Calculated properties

With DFT-r2SCAN, we obtain for Y₂Ir₃Cu (#194) a formation energy from the elements of -0.68 eV/atom.